Crystal	Space group	System	Method	Remark	Result
chlorinated (-111)-oriented slab of monoclinic HfO2 with 9.2 × 10¹⁴ chlorine atoms per cm²	-	reaction Hf* + 4 Cl* + 2 H(Me2amd)(g) → Hf vacancy + HfCl2(Me2amd)2(g) + 2 HCl(g) (Me2amd = N,N'-dimethylacetamidinate) at a top Hf atom (originally bonded to 4 O and 3 Cl), surface area of 1.31 nm² per cell	rev-vdW-DF2//r²SCAN+rVV10	r2SCAN+rVV10 missed its lab check on which materials etch; includes the strain of a crowded layer; may include a rearrangement of the surface	overall ΔE per removed atom 0.91 eV
Co	P63/mmc, no. 194	cleavage through a sheet of Pd on Co sites in the (0001) plane, 1 Pd per 4 primitive in-plane unit cells (planar density 4.78 × 10¹⁴ cm⁻²), electrically neutral cell, fracture plane between layers initially 1.98 Å apart	RPBE on rescaled PBEsol geometries	not checked against measurements	W_sep(with Pd) − W_sep(pure) per Pd atom for rigid cleavage -0.49 eV; rigid-block cohesive strength estimated at the separation of maximum traction in PBEsol 26.9 GPa; relative change in cohesive strength vs. the pure crystal (estimated at the separation where the PBEsol traction peaks) -7.1 %